Relaxed structures from a DFT study of atomic Br adsorbed on Si-terminated NbSi2(10-12) precovered with 15.6 Si per nm²

They can include metastable forms and reference structures, such as a clean host or a free molecule. Learned potentials proposed many of the starting structures, and made any amorphous part.

A slab (Nb27Si84), relaxed in rev-vdW-DF2 with the first 45 atoms held:
111
Lattice="14.3393 0 0 -4.658 10.7008 0 0 0 25" pbc="T T F"
Si 10.837 1.617 6
Si 6.56 2.243 6.037
Si -0.275 5.184 6
Si 9.787 5.81 6.037
Si 2.952 8.751 6
Si -1.325 9.377 6.037
Si 13.782 0.504 6.487
Si 2.67 4.071 6.487
Si 5.897 7.638 6.487
Nb 8.364 0.541 6.881
Si 4.105 1.081 6.863
Nb 11.592 4.108 6.881
Si 7.332 4.648 6.863
Nb 0.479 7.674 6.881
Si 10.559 8.215 6.863
Nb 0.284 2.986 7.313
Nb 3.511 6.553 7.313
Nb 6.738 10.12 7.313
Nb 1.702 0.082 7.744
Nb 4.929 3.648 7.744
Nb 8.156 7.215 7.744
Si 9.119 3.031 7.763
Si -1.993 6.598 7.763
Si 1.234 10.165 7.763
Si 12.238 1.901 8.138
Si 1.126 5.468 8.138
Si 4.353 9.035 8.138
Si 6.803 2.023 8.588
Si 2.526 2.649 8.626
Si 10.03 5.59 8.588
Si 5.753 6.216 8.626
Si -1.082 9.157 8.588
Si 8.981 9.783 8.626
Si 9.748 0.911 9.076
Si -1.364 4.478 9.076
Si 1.863 8.045 9.076
Nb 4.331 0.947 9.47
Si 0.071 1.487 9.451
Nb 7.558 4.514 9.47
Si 3.298 5.054 9.451
Nb 10.785 8.081 9.47
Si 6.525 8.621 9.451
Nb 10.589 3.393 9.901
Nb -0.523 6.96 9.901
Nb 2.704 10.526 9.901
Nb 11.994 0.497 10.321
Nb 0.879 4.048 10.332
Si 8.301 6.991 10.316
Si -2.784 10.562 10.302
Si 5.09 3.437 10.364
Nb 4.126 7.628 10.362
Si 8.206 2.258 10.72
Si 11.447 5.844 10.708
Si 0.316 9.417 10.692
Si 12.837 3.063 11.118
Si 9.172 9.551 11.119
Si 2.756 2.404 11.193
Si 6.019 5.992 11.186
Si 1.734 6.611 11.175
Si 4.95 10.151 11.176
Si 8.979 4.86 11.622
Si -2.104 8.398 11.627
Si 5.761 1.314 11.68
Si 2.444 9.03 12.041
Nb 0.296 1.351 12.059
Si 10.414 1.866 12.11
Si -0.729 5.442 12.068
Nb 6.742 8.484 12.097
Nb 3.491 4.905 12.178
Nb 9.871 7.382 12.379
Nb 3.35 0.184 12.459
Nb 6.568 3.808 12.594
Si 12.374 0.074 12.92
Si 1.102 3.759 12.89
Nb 11.169 4.417 12.911
Nb 0.071 7.981 12.897
Nb 7.963 0.787 13.008
Si 4.209 7.412 12.961
Si -3.583 9.758 13.03
Si 4.207 2.624 13.317
Si 7.698 6.31 13.279
Si 12.623 2.38 13.431
Si 8.922 3.216 13.642
Si 0.948 10.33 13.6
Si 1.628 5.961 13.7
Si -2.095 6.668 13.691
Si 5.491 10.276 13.76
Si 5.185 5.475 14.239
Si 1.102 1.964 14.606
Si 6.084 7.746 14.551
Si 9.954 6.36 14.699
Si 3.514 9.035 14.794
Si -1.777 9.522 14.824
Si 13.778 0.183 14.874
Si 6.417 2.653 15.009
Si 3.225 1.105 15.108
Si 10.226 8.75 15.131
Si 1.421 7.78 15.209
Si 0.318 4.129 15.306
Si 3.493 4.359 15.275
Si 7.39 4.919 15.259
Si 12.333 3.575 15.438
Si 6.707 0.125 15.61
Si 8.589 1.648 15.564
Si 9.95 4.226 15.674
Si -0.935 7.514 15.652
Si 10.533 0.302 16.009
Si 1.835 5.605 16.364
Si 12.537 1.429 16.547
Si 4.518 2.557 16.467
Si 5.162 8.771 16.541

A slab (Nb27Si84), relaxed in rev-vdW-DF2 with the first 45 atoms held:
111
Lattice="14.3393 0 0 -4.658 10.7008 0 0 0 25" pbc="T T F"
Si 10.837 1.617 6
Si 6.56 2.243 6.037
Si -0.275 5.184 6
Si 9.787 5.81 6.037
Si 2.952 8.751 6
Si -1.325 9.377 6.037
Si 13.782 0.504 6.487
Si 2.67 4.071 6.487
Si 5.897 7.638 6.487
Nb 8.364 0.541 6.881
Si 4.105 1.081 6.863
Nb 11.592 4.108 6.881
Si 7.332 4.648 6.863
Nb 0.479 7.674 6.881
Si 10.559 8.215 6.863
Nb 0.284 2.986 7.313
Nb 3.511 6.553 7.313
Nb 6.738 10.12 7.313
Nb 1.702 0.082 7.744
Nb 4.929 3.648 7.744
Nb 8.156 7.215 7.744
Si 9.119 3.031 7.763
Si -1.993 6.598 7.763
Si 1.234 10.165 7.763
Si 12.238 1.901 8.138
Si 1.126 5.468 8.138
Si 4.353 9.035 8.138
Si 6.803 2.023 8.588
Si 2.526 2.649 8.626
Si 10.03 5.59 8.588
Si 5.753 6.216 8.626
Si -1.082 9.157 8.588
Si 8.981 9.783 8.626
Si 9.748 0.911 9.076
Si -1.364 4.478 9.076
Si 1.863 8.045 9.076
Nb 4.331 0.947 9.47
Si 0.071 1.487 9.451
Nb 7.558 4.514 9.47
Si 3.298 5.054 9.451
Nb 10.785 8.081 9.47
Si 6.525 8.621 9.451
Nb 10.589 3.393 9.901
Nb -0.523 6.96 9.901
Nb 2.704 10.526 9.901
Nb 11.99 0.503 10.32
Si 5.084 3.427 10.347
Nb 0.876 4.054 10.341
Si 8.305 6.988 10.325
Si -2.788 10.558 10.302
Nb 4.12 7.628 10.351
Si 8.206 2.258 10.739
Si 11.444 5.841 10.706
Si 0.317 9.414 10.693
Si 12.835 3.066 11.114
Si 6.019 6.013 11.149
Si 9.165 9.54 11.112
Si 2.746 2.407 11.195
Si 1.736 6.611 11.174
Si 4.952 10.133 11.166
Si 8.973 4.862 11.632
Si -2.092 8.371 11.63
Si 5.773 1.29 11.675
Si 2.456 9.021 12.041
Nb 0.286 1.36 12.087
Si 10.386 1.873 12.133
Si -0.742 5.449 12.08
Nb 6.741 8.482 12.087
Nb 3.516 4.912 12.189
Nb 3.356 0.174 12.448
Nb 9.874 7.376 12.387
Nb 6.551 3.811 12.499
Si 12.399 0.068 12.9
Si 1.099 3.789 12.907
Nb 11.141 4.434 12.926
Nb 0.084 7.984 12.909
Si 4.239 7.406 12.961
Si -3.576 9.751 12.988
Nb 7.945 0.803 13.06
Si 4.224 2.604 13.237
Si 7.615 6.269 13.285
Si 12.58 2.393 13.435
Si 0.973 10.314 13.633
Si 8.839 3.243 13.729
Si 1.703 6 13.711
Si -2.122 6.68 13.691
Si 5.518 10.313 13.702
Si 5.349 5.437 14.18
Si 1.113 2.013 14.627
Si 6.108 7.704 14.56
Si 13.821 0.195 14.839
Si 9.442 6.494 14.81
Si 3.508 9.03 14.767
Si -1.743 9.511 14.802
Si 6.525 3.114 14.969
Si 3.233 1.118 15.066
Si 10.246 8.743 15.083
Si 3.645 4.324 15.245
Si 1.435 7.817 15.213
Si 0.356 4.179 15.333
Si 12.36 3.586 15.47
Si 6.405 0.565 15.642
Si 10.071 4.396 15.554
Si 8.613 1.422 15.678
Si -0.93 7.505 15.659
Si 10.57 0.139 15.989
Si 1.962 5.603 16.366
Si 12.521 1.375 16.501
Si 4.66 2.398 16.469
Si 5.136 8.653 16.551
Si 8.173 3.486 16.743

A slab (Nb27Si84), relaxed in rev-vdW-DF2 with the first 45 atoms held:
111
Lattice="14.3393 0 0 -4.658 10.7008 0 0 0 25" pbc="T T F"
Si 10.837 1.617 6
Si 6.56 2.243 6.037
Si -0.275 5.184 6
Si 9.787 5.81 6.037
Si 2.952 8.751 6
Si -1.325 9.377 6.037
Si 13.782 0.504 6.487
Si 2.67 4.071 6.487
Si 5.897 7.638 6.487
Nb 8.364 0.541 6.881
Si 4.105 1.081 6.863
Nb 11.592 4.108 6.881
Si 7.332 4.648 6.863
Nb 0.479 7.674 6.881
Si 10.559 8.215 6.863
Nb 0.284 2.986 7.313
Nb 3.511 6.553 7.313
Nb 6.738 10.12 7.313
Nb 1.702 0.082 7.744
Nb 4.929 3.648 7.744
Nb 8.156 7.215 7.744
Si 9.119 3.031 7.763
Si -1.993 6.598 7.763
Si 1.234 10.165 7.763
Si 12.238 1.901 8.138
Si 1.126 5.468 8.138
Si 4.353 9.035 8.138
Si 6.803 2.023 8.588
Si 2.526 2.649 8.626
Si 10.03 5.59 8.588
Si 5.753 6.216 8.626
Si -1.082 9.157 8.588
Si 8.981 9.783 8.626
Si 9.748 0.911 9.076
Si -1.364 4.478 9.076
Si 1.863 8.045 9.076
Nb 4.331 0.947 9.47
Si 0.071 1.487 9.451
Nb 7.558 4.514 9.47
Si 3.298 5.054 9.451
Nb 10.785 8.081 9.47
Si 6.525 8.621 9.451
Nb 10.589 3.393 9.901
Nb -0.523 6.96 9.901
Nb 2.704 10.526 9.901
Nb 11.997 0.484 10.305
Nb 0.882 4.056 10.332
Si 8.302 6.991 10.304
Si -2.798 10.56 10.306
Si 5.09 3.44 10.36
Nb 4.121 7.628 10.383
Si 8.213 2.25 10.71
Si 11.462 5.84 10.689
Si 0.309 9.421 10.69
Si 12.845 3.049 11.121
Si 9.234 9.579 11.126
Si 2.757 2.432 11.182
Si 5.998 5.981 11.175
Si 1.728 6.63 11.194
Si 4.957 10.14 11.182
Si 9.003 4.83 11.595
Si -2.132 8.446 11.613
Si 5.766 1.321 11.676
Si 2.437 9.031 12.04
Nb 0.301 1.33 12.097
Si 10.421 1.87 12.113
Si -0.721 5.442 12.083
Nb 3.481 4.929 12.176
Nb 6.816 8.475 12.164
Nb 3.343 0.225 12.426
Nb 9.835 7.376 12.367
Nb 6.555 3.808 12.607
Si 12.253 0.176 12.863
Si 1.127 3.778 12.88
Nb 11.166 4.441 12.916
Nb 0.037 8.011 12.912
Nb 7.981 0.774 12.966
Si 4.31 7.46 12.991
Si 7.677 6.181 13.124
Si 4.212 2.649 13.282
Si -3.584 9.718 13.255
Si 12.689 2.46 13.48
Si 8.928 3.186 13.597
Si -2.16 6.747 13.604
Si 0.936 10.37 13.582
Si 1.581 5.992 13.751
Si 5.434 10.131 13.827
Si 5.14 5.526 14.245
Si 8.639 8.548 14.393
Si 1.18 2.042 14.591
Si 3.449 9 14.733
Si 13.839 0.241 14.761
Si 6.383 7.649 14.774
Si -1.751 9.632 14.764
Si 10.182 6.559 14.87
Si 3.303 1.192 15.1
Si 6.387 2.785 15.101
Si 7.4 5.037 15.228
Si 0.311 4.165 15.316
Si 3.472 4.42 15.329
Si 1.293 7.883 15.26
Si 8.561 1.695 15.521
Si 12.316 3.657 15.469
Si 9.929 4.307 15.547
Si 6.725 0.133 15.579
Si -1.125 7.573 15.648
Si 10.539 0.405 15.978
Si 1.795 5.689 16.353
Si 5.127 8.877 16.427
Si 12.611 1.459 16.481
Si 4.496 2.64 16.558

A slab (Nb27Si84), relaxed in rev-vdW-DF2 with the first 45 atoms held:
111
Lattice="14.3393 0 0 -4.658 10.7008 0 0 0 25" pbc="T T F"
Si 10.837 1.617 6
Si 6.56 2.243 6.037
Si -0.275 5.184 6
Si 9.787 5.81 6.037
Si 2.952 8.751 6
Si -1.325 9.377 6.037
Si 13.782 0.504 6.487
Si 2.67 4.071 6.487
Si 5.897 7.638 6.487
Nb 8.364 0.541 6.881
Si 4.105 1.081 6.863
Nb 11.592 4.108 6.881
Si 7.332 4.648 6.863
Nb 0.479 7.674 6.881
Si 10.559 8.215 6.863
Nb 0.284 2.986 7.313
Nb 3.511 6.553 7.313
Nb 6.738 10.12 7.313
Nb 1.702 0.082 7.744
Nb 4.929 3.648 7.744
Nb 8.156 7.215 7.744
Si 9.119 3.031 7.763
Si -1.993 6.598 7.763
Si 1.234 10.165 7.763
Si 12.238 1.901 8.138
Si 1.126 5.468 8.138
Si 4.353 9.035 8.138
Si 6.803 2.023 8.588
Si 2.526 2.649 8.626
Si 10.03 5.59 8.588
Si 5.753 6.216 8.626
Si -1.082 9.157 8.588
Si 8.981 9.783 8.626
Si 9.748 0.911 9.076
Si -1.364 4.478 9.076
Si 1.863 8.045 9.076
Nb 4.331 0.947 9.47
Si 0.071 1.487 9.451
Nb 7.558 4.514 9.47
Si 3.298 5.054 9.451
Nb 10.785 8.081 9.47
Si 6.525 8.621 9.451
Nb 10.589 3.393 9.901
Nb -0.523 6.96 9.901
Nb 2.704 10.526 9.901
Nb 0.887 4.05 10.344
Si 8.32 7.001 10.328
Si -2.781 10.568 10.313
Nb 11.999 0.503 10.357
Si 5.095 3.435 10.369
Nb 4.118 7.636 10.363
Si 8.208 2.281 10.707
Si 11.447 5.842 10.702
Si 0.307 9.405 10.726
Si 12.847 3.076 11.134
Si 1.737 6.596 11.127
Si 9.189 9.531 11.106
Si 2.751 2.394 11.223
Si 5.982 5.984 11.158
Si 4.95 10.171 11.159
Si 5.732 1.316 11.65
Si 8.988 4.856 11.608
Si -2.118 8.435 11.628
Nb 0.313 1.358 12
Si 10.365 1.92 12.055
Si -0.667 5.453 12.103
Nb 6.74 8.551 12.069
Si 2.439 9.056 12.075
Nb 3.535 4.916 12.185
Nb 3.346 0.154 12.494
Nb 9.824 7.346 12.455
Nb 6.582 3.793 12.615
Nb 7.964 0.864 12.935
Nb 11.18 4.431 12.911
Si 1.083 3.825 12.961
Si 4.208 7.448 12.981
Nb 0.06 8.002 13.037
Si 7.518 6.314 13.123
Si -3.668 9.784 13.083
Si 8.072 10.494 13.247
Si 12.506 2.153 13.311
Si 4.133 2.615 13.375
Si 1.834 6.171 13.534
Si -2.193 6.705 13.519
Si 8.976 3.31 13.667
Si 0.988 10.438 13.721
Si 5.591 10.512 13.742
Si 5.417 5.451 14.397
Si 6.066 7.784 14.516
Si 0.934 1.59 14.638
Si 9.509 5.832 14.646
Si 3.524 9.293 14.571
Si 6.343 2.052 14.712
Si -1.885 9.414 14.927
Si 10.104 8.581 15.054
Si 3.112 0.971 15.165
Si 3.588 4.324 15.218
Si 0.464 3.811 15.284
Si 7.529 4.41 15.345
Si 8.628 1.781 15.428
Si 12.508 3.28 15.448
Si 13.603 0.045 15.471
Si 1.15 7.088 15.601
Si -1.169 7.306 15.636
Si 11.559 5.412 15.704
Si 1.517 9.385 15.829
Si 10.547 0.476 16.057
Si 4.592 2.413 16.307
Si 5.108 8.955 16.382
Si 1.874 5.068 16.687
Si 12.412 1.445 17.057

A slab (Nb27Si84), relaxed in rev-vdW-DF2 with the first 45 atoms held:
111
Lattice="14.3393 0 0 -4.658 10.7008 0 0 0 25" pbc="T T F"
Si 10.837 1.617 6
Si 6.56 2.243 6.037
Si -0.275 5.184 6
Si 9.787 5.81 6.037
Si 2.952 8.751 6
Si -1.325 9.377 6.037
Si 13.782 0.504 6.487
Si 2.67 4.071 6.487
Si 5.897 7.638 6.487
Nb 8.364 0.541 6.881
Si 4.105 1.081 6.863
Nb 11.592 4.108 6.881
Si 7.332 4.648 6.863
Nb 0.479 7.674 6.881
Si 10.559 8.215 6.863
Nb 0.284 2.986 7.313
Nb 3.511 6.553 7.313
Nb 6.738 10.12 7.313
Nb 1.702 0.082 7.744
Nb 4.929 3.648 7.744
Nb 8.156 7.215 7.744
Si 9.119 3.031 7.763
Si -1.993 6.598 7.763
Si 1.234 10.165 7.763
Si 12.238 1.901 8.138
Si 1.126 5.468 8.138
Si 4.353 9.035 8.138
Si 6.803 2.023 8.588
Si 2.526 2.649 8.626
Si 10.03 5.59 8.588
Si 5.753 6.216 8.626
Si -1.082 9.157 8.588
Si 8.981 9.783 8.626
Si 9.748 0.911 9.076
Si -1.364 4.478 9.076
Si 1.863 8.045 9.076
Nb 4.331 0.947 9.47
Si 0.071 1.487 9.451
Nb 7.558 4.514 9.47
Si 3.298 5.054 9.451
Nb 10.785 8.081 9.47
Si 6.525 8.621 9.451
Nb 10.589 3.393 9.901
Nb -0.523 6.96 9.901
Nb 2.704 10.526 9.901
Nb 12.007 0.471 10.305
Si 5.082 3.434 10.348
Nb 0.874 4.062 10.335
Si 8.309 7.009 10.345
Si -2.789 10.55 10.306
Nb 4.112 7.63 10.353
Si 8.227 2.253 10.693
Si 11.456 5.838 10.703
Si 0.305 9.425 10.693
Si 12.842 3.066 11.134
Si 9.229 9.532 11.13
Si 2.75 2.431 11.171
Si 5.997 5.98 11.169
Si 1.723 6.625 11.171
Si 4.946 10.15 11.179
Si 8.993 4.878 11.629
Si -2.126 8.374 11.634
Si 5.785 1.328 11.676
Nb 0.294 1.338 12.08
Si 10.445 1.842 12.076
Si -0.745 5.489 12.126
Nb 6.743 8.472 12.078
Si 2.436 9.031 12.052
Nb 3.492 4.932 12.168
Nb 3.371 0.228 12.415
Nb 9.832 7.372 12.504
Nb 6.529 3.792 12.567
Si 12.341 0.115 12.88
Nb 8.046 0.773 12.948
Si 1.127 3.797 12.881
Nb 11.175 4.391 12.903
Nb 0.054 8.034 12.917
Si 4.191 7.473 12.954
Si -3.521 9.767 13.128
Si 4.203 2.641 13.247
Si 7.632 6.163 13.259
Si 12.661 2.398 13.467
Si 8.897 3.201 13.514
Si 1.018 10.424 13.622
Si 1.633 6.03 13.716
Si -2.219 6.684 13.762
Si 5.54 10.327 13.83
Si 5.203 5.491 14.198
Si 8.2 8.446 14.297
Si 1.113 2.049 14.577
Si 5.962 7.756 14.705
Si -1.551 9.664 14.703
Si 13.897 0.117 14.843
Si 3.425 9.2 14.852
Si 3.256 1.262 15.099
Si 6.131 2.858 15.084
Si 7.578 4.781 15.247
Si 1.38 7.89 15.213
Si 10.435 8.561 15.227
Si 0.352 4.208 15.305
Si 3.451 4.489 15.281
Si 8.999 1.613 15.416
Si 12.377 3.577 15.461
Si 6.822 0.565 15.617
Si 9.895 3.975 15.551
Si -0.994 7.614 15.648
Si 10.742 0.151 16.081
Si 1.828 5.757 16.357
Si 12.741 1.392 16.564
Si 4.318 2.75 16.614
Si 4.973 8.793 16.639

A slab (Nb27Si84), relaxed in rev-vdW-DF2 with the first 45 atoms held:
111
Lattice="14.3393 0 0 -4.658 10.7008 0 0 0 25" pbc="T T F"
Si 10.837 1.617 6
Si 6.56 2.243 6.037
Si -0.275 5.184 6
Si 9.787 5.81 6.037
Si 2.952 8.751 6
Si -1.325 9.377 6.037
Si 13.782 0.504 6.487
Si 2.67 4.071 6.487
Si 5.897 7.638 6.487
Nb 8.364 0.541 6.881
Si 4.105 1.081 6.863
Nb 11.592 4.108 6.881
Si 7.332 4.648 6.863
Nb 0.479 7.674 6.881
Si 10.559 8.215 6.863
Nb 0.284 2.986 7.313
Nb 3.511 6.553 7.313
Nb 6.738 10.12 7.313
Nb 1.702 0.082 7.744
Nb 4.929 3.648 7.744
Nb 8.156 7.215 7.744
Si 9.119 3.031 7.763
Si -1.993 6.598 7.763
Si 1.234 10.165 7.763
Si 12.238 1.901 8.138
Si 1.126 5.468 8.138
Si 4.353 9.035 8.138
Si 6.803 2.023 8.588
Si 2.526 2.649 8.626
Si 10.03 5.59 8.588
Si 5.753 6.216 8.626
Si -1.082 9.157 8.588
Si 8.981 9.783 8.626
Si 9.748 0.911 9.076
Si -1.364 4.478 9.076
Si 1.863 8.045 9.076
Nb 4.331 0.947 9.47
Si 0.071 1.487 9.451
Nb 7.558 4.514 9.47
Si 3.298 5.054 9.451
Nb 10.785 8.081 9.47
Si 6.525 8.621 9.451
Nb 10.589 3.393 9.901
Nb -0.523 6.96 9.901
Nb 2.704 10.526 9.901
Nb 12.008 0.49 10.32
Si 5.088 3.437 10.325
Nb 0.892 4.06 10.322
Si -2.805 10.549 10.305
Si 8.335 7.016 10.357
Nb 4.101 7.622 10.366
Si 8.227 2.244 10.712
Si 11.465 5.85 10.714
Si 0.265 9.416 10.748
Si 2.734 2.415 11.145
Si 4.945 10.1 11.109
Si 12.854 3.101 11.174
Si 6.001 5.986 11.152
Si 1.701 6.615 11.212
Si 9.256 9.537 11.165
Si 5.76 1.273 11.594
Si 8.979 4.929 11.637
Si -2.2 8.381 11.701
Nb 0.321 1.414 12.003
Si 2.451 9.011 11.983
Si 10.48 1.894 12.08
Nb 6.815 8.505 12.096
Nb 3.549 4.967 12.151
Si -0.736 5.498 12.167
Nb 3.275 0.208 12.442
Nb 6.516 3.707 12.502
Nb 9.745 7.345 12.669
Si 12.436 0.244 12.911
Si 1.041 4.009 12.929
Nb 11.2 4.379 12.866
Nb 7.938 0.822 12.999
Si 4.387 7.375 12.978
Nb 0.027 8.056 13.034
Si 4.186 2.611 13.111
Si 7.354 6.145 13.314
Si -3.787 9.905 13.303
Si 8.894 3.226 13.425
Si 5.566 10.467 13.471
Si 12.876 2.512 13.675
Si -2.185 6.736 13.827
Si 0.852 10.665 13.771
Si 2.111 6.531 13.886
Si 8.278 8.823 14.311
Si 5.269 4.978 14.424
Si 2.682 9.006 14.418
Si 0.991 2.215 14.542
Si 2.832 4.176 14.719
Si 5.86 8.191 14.675
Si -1.618 9.484 14.677
Si 6.362 2.253 14.833
Si 3.195 1.345 14.907
Si 8.831 6.262 15.295
Si 9.797 4.051 15.432
Si 12.148 4.088 15.38
Si 8.586 1.909 15.539
Si 9.433 10.526 15.493
Si 0.227 6.762 15.561
Si 4.434 10.236 15.56
Si 10.818 7.471 15.7
Si 0.642 9.123 15.762
Si -0.734 2.167 16.148
Si 6.461 6.365 16.078
Si 2.402 5.99 16.236
Si 5.019 0.875 16.38
Si -1.764 6.066 16.631
Si -3.05 9.561 16.699

A slab (Nb27Si84), relaxed in rev-vdW-DF2 with the first 45 atoms held:
111
Lattice="14.3393 0 0 -4.658 10.7008 0 0 0 25" pbc="T T F"
Si 10.837 1.617 6
Si 6.56 2.243 6.037
Si -0.275 5.184 6
Si 9.787 5.81 6.037
Si 2.952 8.751 6
Si -1.325 9.377 6.037
Si 13.782 0.504 6.487
Si 2.67 4.071 6.487
Si 5.897 7.638 6.487
Nb 8.364 0.541 6.881
Si 4.105 1.081 6.863
Nb 11.592 4.108 6.881
Si 7.332 4.648 6.863
Nb 0.479 7.674 6.881
Si 10.559 8.215 6.863
Nb 0.284 2.986 7.313
Nb 3.511 6.553 7.313
Nb 6.738 10.12 7.313
Nb 1.702 0.082 7.744
Nb 4.929 3.648 7.744
Nb 8.156 7.215 7.744
Si 9.119 3.031 7.763
Si -1.993 6.598 7.763
Si 1.234 10.165 7.763
Si 12.238 1.901 8.138
Si 1.126 5.468 8.138
Si 4.353 9.035 8.138
Si 6.803 2.023 8.588
Si 2.526 2.649 8.626
Si 10.03 5.59 8.588
Si 5.753 6.216 8.626
Si -1.082 9.157 8.588
Si 8.981 9.783 8.626
Si 9.748 0.911 9.076
Si -1.364 4.478 9.076
Si 1.863 8.045 9.076
Nb 4.331 0.947 9.47
Si 0.071 1.487 9.451
Nb 7.558 4.514 9.47
Si 3.298 5.054 9.451
Nb 10.785 8.081 9.47
Si 6.525 8.621 9.451
Nb 10.589 3.393 9.901
Nb -0.523 6.96 9.901
Nb 2.704 10.526 9.901
Nb 12.009 0.491 10.329
Si 5.091 3.442 10.293
Nb 0.882 4.062 10.318
Nb 4.103 7.638 10.347
Si -2.801 10.544 10.333
Si 8.339 7.024 10.358
Si 8.189 2.276 10.7
Si 11.46 5.842 10.732
Si 0.318 9.406 10.708
Si 2.692 2.382 11.136
Si 5.996 6.004 11.14
Si 12.842 3.037 11.173
Si 1.711 6.617 11.159
Si 9.239 9.536 11.188
Si 4.936 10.166 11.167
Si 5.788 1.294 11.603
Si 8.995 4.916 11.649
Si -2.158 8.384 11.681
Si 10.363 1.871 11.95
Nb 0.324 1.373 12.129
Nb 3.562 4.978 12.102
Si -0.722 5.463 12.12
Nb 6.759 8.5 12.077
Si 2.515 9.02 12.1
Nb 3.386 0.21 12.409
Nb 6.543 3.766 12.43
Nb 9.778 7.368 12.638
Si 12.193 0.278 12.904
Si 1.141 3.961 12.904
Nb 11.208 4.37 12.911
Nb 7.981 0.895 13.037
Si 4.233 2.638 12.977
Si 4.381 7.367 12.977
Nb 0.058 8.027 12.959
Si 7.367 6.19 13.31
Si -3.556 9.828 13.296
Si 8.769 3.379 13.592
Si 1.062 10.371 13.572
Si -0.988 3.094 13.715
Si 2.071 6.518 13.721
Si 5.227 10.036 13.666
Si -2.148 6.71 13.775
Si 8.299 8.93 14.226
Si 10.57 1.616 14.411
Si 5.452 4.824 14.544
Si 13.921 0.465 14.71
Si 1.488 2.434 14.812
Si 6.234 2.404 14.794
Si 3.061 4.335 14.756
Si 6.074 8.219 14.854
Si -1.426 9.917 14.882
Si 3.861 1.533 15.028
Si 8.948 6.334 15.23
Si 3.607 7.915 15.241
Si 2.816 10.16 15.434
Si 9.776 4.143 15.549
Si 12.126 4.273 15.488
Si 0.325 6.903 15.462
Si 10.817 7.696 15.503
Si 0.615 9.196 15.732
Si 8.296 1.714 15.915
Si 6.689 6.303 16.067
Si -0.603 2.421 16.158
Si -3.412 9.956 16.185
Si 2.434 6.084 16.292
Si -1.74 6.341 16.509

A slab (BrNb27Si84), relaxed in rev-vdW-DF2 with the first 45 atoms held:
112
Lattice="14.3393 0 0 -4.658 10.7008 0 0 0 25" pbc="T T F"
Si 10.837 1.617 6
Si 6.56 2.243 6.037
Si -0.275 5.184 6
Si 9.787 5.81 6.037
Si 2.952 8.751 6
Si -1.325 9.377 6.037
Si 13.782 0.504 6.487
Si 2.67 4.071 6.487
Si 5.897 7.638 6.487
Nb 8.364 0.541 6.881
Si 4.105 1.081 6.863
Nb 11.592 4.108 6.881
Si 7.332 4.648 6.863
Nb 0.479 7.674 6.881
Si 10.559 8.215 6.863
Nb 0.284 2.986 7.313
Nb 3.511 6.553 7.313
Nb 6.738 10.12 7.313
Nb 1.702 0.082 7.744
Nb 4.929 3.648 7.744
Nb 8.156 7.215 7.744
Si 9.119 3.031 7.763
Si -1.993 6.598 7.763
Si 1.234 10.165 7.763
Si 12.238 1.901 8.138
Si 1.126 5.468 8.138
Si 4.353 9.035 8.138
Si 6.803 2.023 8.588
Si 2.526 2.649 8.626
Si 10.03 5.59 8.588
Si 5.753 6.216 8.626
Si -1.082 9.157 8.588
Si 8.981 9.783 8.626
Si 9.748 0.911 9.076
Si -1.364 4.478 9.076
Si 1.863 8.045 9.076
Nb 4.331 0.947 9.47
Si 0.071 1.487 9.451
Nb 7.558 4.514 9.47
Si 3.298 5.054 9.451
Nb 10.785 8.081 9.47
Si 6.525 8.621 9.451
Nb 10.589 3.393 9.901
Nb -0.523 6.96 9.901
Nb 2.704 10.526 9.901
Nb 12.004 0.496 10.328
Si 5.101 3.444 10.306
Nb 0.885 4.057 10.301
Si -2.811 10.537 10.339
Si 8.343 7.029 10.352
Nb 4.105 7.638 10.355
Si 8.216 2.264 10.724
Si 11.455 5.864 10.7
Si 0.319 9.412 10.703
Si 2.667 2.383 11.134
Si 6.002 6.006 11.124
Si 12.857 3.066 11.164
Si 1.712 6.63 11.155
Si 9.218 9.538 11.197
Si 4.922 10.175 11.205
Si 5.808 1.289 11.609
Si 8.961 4.937 11.656
Si -2.167 8.405 11.691
Nb 6.756 8.507 12.01
Nb 0.296 1.363 12.128
Si 10.408 1.907 12.078
Nb 3.568 4.984 12.116
Si -0.735 5.471 12.087
Si 2.529 8.989 12.117
Nb 3.345 0.237 12.44
Nb 6.56 3.757 12.464
Nb 9.777 7.372 12.656
Nb 11.2 4.423 12.831
Si 12.14 0.303 12.926
Si 4.225 2.642 12.927
Si 1.105 4.085 12.869
Nb 0.077 7.987 12.902
Si 4.485 7.435 13.045
Nb 7.96 0.836 13.133
Si 7.328 6.249 13.295
Si -3.555 9.812 13.313
Si 8.876 3.279 13.525
Si 0.982 10.343 13.52
Si 12.844 2.612 13.685
Si 2.115 6.576 13.709
Si -2.125 6.713 13.774
Si 5.372 10.074 13.796
Si 8.113 8.843 14.229
Si 5.31 5.036 14.381
Si 0.957 2.521 14.589
Si 6.181 2.404 14.69
Si 2.99 4.197 14.749
Si 13.855 0.288 14.827
Si 3.843 1.794 15.079
Si -1.605 10.259 15.059
Si 8.941 6.295 15.197
Si 9.807 1.643 15.293
Si 12.173 4.335 15.325
Si 3.712 7.86 15.329
Si 0.245 6.849 15.379
Si 2.592 9.969 15.383
Si 9.869 4.121 15.452
Si 10.8 7.688 15.47
Si 0.371 9.141 15.61
Si 6.103 8.69 15.685
Si 6.65 6.379 15.917
Si -0.868 2.361 16.149
Si 7.687 1.394 16.169
Si 2.357 6.033 16.232
Si -3.554 9.905 16.344
Si -1.76 6.31 16.528
Br 6.439 9.718 17.692
